DFT results

Compound, Symmetry, Case, Theory, Remark, Electronic DOS in a window of about ±0.4 eV centered on the Fermi energy [states/eV per atom]
Si7C6Ge, R3m, at 4 GPa, rev-vdW-DF2, "doubtful: the k-mesh, or the interpolation on it, may be too coarse", 0.129